Simulation summary

| Formula | Symmetry | Method | Volume [Å³/atom] |
|---|---|---|---|
| Al$_{3}$CoTa$_{2}$ | R$\bar{3}$m, #166 | DFT (PBEsol) | 14.4 |
| AgSr$_{2}$ | I4/mmm, #139 | r²SCAN+D4 | 37.3 |